Calculations on Cl$_2$/SiO$_2$ (single molecule on a pristine free-standing hexagonal bilayer) with transition-state theory on HSE06-D3(BJ) on r2SCAN+rVV10 geometries (remark: not checked against measurements; rough, by a factor of ten or more; no tunnelling) yield a log10 of the rate of crossing the barrier through the sheet in s⁻¹ (per opening, from the gas at 1 bar, 25 °C) of -25.2 and a log10 of the rate of crossing the barrier through the sheet in s⁻¹ (per opening, from the gas at 1 bar, 400 °C) of -9.1.
Calculations on one Ne atom on free-standing monolayer 1H-MoS2 with one Mo vacancy with transition-state theory on rev-vdW-DF2 on r2SCAN+rVV10 geometries (remark: not checked against measurements; rough, by a factor of ten or more; no tunnelling) yield a log10 of the rate of crossing the barrier through the sheet in s⁻¹ (per opening, from the gas at 1 bar, 25 °C) of -34.6 and a log10 of the rate of crossing the barrier through the sheet in s⁻¹ (per opening, from the gas at 1 bar, 400 °C) of -11.9.
With transition-state theory on HSE06-D3(BJ) on r2SCAN+rVV10 geometries, we obtain for one Ar atom on free-standing graphene with a divacancy whose 4 rim atoms are replaced by N (remark: not checked against measurements; rough, by a factor of ten or more; no tunnelling) a log10 of the rate of crossing the barrier through the sheet in s⁻¹ (per opening, from the gas at 1 bar, 25 °C) of -111.5 and a log10 of the rate of crossing the barrier through the sheet in s⁻¹ (per opening, from the gas at 1 bar, 400 °C) of -46.2.
With transition-state theory on RPBE-D3(0) on r2SCAN+rVV10 geometries, we obtain for a single He atom on freestanding graphene with one C monovacancy (remark: not checked against measurements; assumes that the spin changes freely; rough, by a factor of ten or more; no tunnelling) a log10 of the rate of crossing the barrier through the sheet in s⁻¹ (per opening, from the gas at 1 bar, 25 °C) of -55.4 and a log10 of the rate of crossing the barrier through the sheet in s⁻¹ (per opening, from the gas at 1 bar, 400 °C) of -20.9.